Ba2PrInSe5 [Cmc21] by DFT-HSE06 (remark: without spin-orbit coupling) -> assured HSE06 complexity factor for holes 1.4, assured hole density-of-states effective mass (HSE06) 1.11 m₀, Nv*K* (electrons, HSE06) 1, HSE06 electron effective mass along the lightest direction 0.17 m₀, me* (HSE06, heaviest direction) 0.49 m₀, minimum same-k energy spacing from the lowest conduction band to the next near the conduction band minimum in HSE06 0.50 eV